{"formula": "triclinic ZrSrP2O8", "sg": "P-1, no. 2", "case": "selenium atom occupying an oxygen lattice site (site 7 of 8), 1/32 substitution", "xc": "HSE", "ΔE_sub [eV]": 4.4}
{"formula": "Sr2AlNbO6", "sg": "Fm-3m", "case": "As substituting for Nb, 1 in 4", "xc": "GGA-PBEsol", "ΔE_sub [eV]": 5.5}
{"formula": "tetragonal Ca-Mg-Y compound Ca2Mg3Y", "sg": "P4/mmm, no. 123", "case": "zinc atom occupying a magnesium lattice site (14-fold site), 1/12 substitution", "xc": "r2SCAN+SOC", "ΔE_sub [eV]": -0.3}
{"formula": "rhombohedral Al2Ga4N3P3", "sg": "R3, no. 146", "case": "arsenic atom occupying a nitrogen lattice site, 1/6 substitution", "xc": "r²SCAN", "ΔE_sub [eV]": 0.0}
{"formula": "triclinic Hf3Te (hafnium telluride)", "sg": "P1, no. 1", "case": "phosphorus atom occupying a tellurium lattice site, 1/8 substitution", "xc": "HSE", "ΔE_sub [eV]": -1.5}
{"formula": "orthorhombic PtSi2 (platinum silicide)", "sg": "Pnnm, no. 58", "case": "iridium atom occupying a platinum lattice site, 1/8 substitution", "xc": "OFR2", "remark": "doubtful: it includes the strain energy of another functional's geometry", "ΔE_sub [eV]": 0.0}
{"formula": "Sc2CoPt3Si4", "sg": "P-4m2", "case": "As substituting for Si (site 3 of 3), 1 in 16", "xc": "r²SCAN", "ΔE_sub [eV]": 0.6}
{"formula": "tetragonal Hf-Nb-Zn compound HfNbZn2", "sg": "P4/mmm, no. 123", "case": "scandium atom occupying a hafnium lattice site, 1/8 substitution", "xc": "r²SCAN", "ΔE_sub [eV]": 0.0}
{"formula": "orthorhombic Ni-Al compound Ni5Al3", "sg": "Cmmm, no. 65", "case": "palladium atom occupying a nickel lattice site (next to 6 Al and 6 Ni), 1/20 substitution", "xc": "r²SCAN", "ΔE_sub [eV]": -0.2}
{"formula": "trigonal InSiTe3", "sg": "P-31m, no. 162", "case": "erbium atom occupying an indium lattice site, 1/6 substitution", "xc": "PET-OMat-S+D3(BJ) (machine-learned potential)", "ΔE_sub [eV]": -2.7}
{"formula": "tetragonal Ti-Ir-Zn-Ga compound TiIr4Zn2Ga", "sg": "P4/mmm, no. 123", "case": "niobium atom occupying a titanium lattice site, 1/4 substitution", "xc": "SOGGA", "ΔE_sub [eV]": 0.9}
{"formula": "Cr3Si-type RhNb3", "case": "arsenic atom occupying a rhodium lattice site, 1/8 substitution", "xc": "PET-MAD-S 1.6 (machine-learned potential)", "ΔE_sub [eV]": -0.6}